monoclinic Sn₄Ni₃ (space group C2/m, no. 12)
functional: GGA-PBE
DOS within ~0.2 eV of EF: 0.460 states/eV per atom

orthorhombic ordered Hf₀.₅Zr₀.₅GeO₄ (space group Pmm2, no. 25)
functional: r²SCAN+rVV10
calculated Eg: 1.55 eV

hexagonal Co₁₂Eu₂P₇ (space group P-6, no. 174)
functional: PBE+U
net magnetization: 0.84 Bohr magnetons per atom

Hf3ZrS5Se3 (space group Cm), -1% biaxial strain in the (100) plane
functional: r²SCAN+D3(BJ)
calculated Eg: 0.73 eV